First-principles data

compound & case & theory & remark & quadrupole coupling C_Q of ¹¹⁵In [MHz] \\
\hline
low-density non-crystalline InGaZnO4 (mass density 5.53 g/cm³) & In atom (bonded to 5 O; 2.80 Å from the defect) at interstitial H (charge -1; as a hydroxyl; nearest metals Zn at 2.6 Å, In at 2.8 Å, Ga at 2.9 Å, Ga at 2.9 Å and In at 3.1 Å) & HSE06 on r²SCAN geometries & such values missed their lab check, which had only other elements; a learned potential made the glass; it may ionize in a larger cell; metals trap two of the electrons, and in HSE06 such forms are almost never as stable as charge +1 & 229 \\
amorphous oxide with a metal composition of In:Ga:Zn = 2:1:2 & In atom (bonded to 6 O at 2.07 to 2.44 Å), pristine, quenched model 1 & HSE06 on r²SCAN geometries & such values missed their lab check, which had only other elements; a learned potential made the glass & -247 \\